According to PET-OMat-S (machine-learned potential), Ag$_4$Co (space group #72) has a bulk modulus K of 91 GPa.